{"compound": "RaSrSTe", "space_group": "R3m", "system": "on the lattice of BaSrSTe", "method": "rSCAN", "calculated bandgap [eV]": 2.0}